A Te atom (bonded to 2 Si) of gaseous bis(trimethylsilyl)tellurium (Te(SiMe3)2) (free molecule) was studied in HSE06 ΔSCF on r²SCAN+rVV10 geometries (remark: its lab check passed, but lacked some of these elements; its calibration, in a metal, may not carry over), where its Te 3d5/2 binding energy (referenced to the vacuum level, calibrated to one measured line) equals 578.47 eV.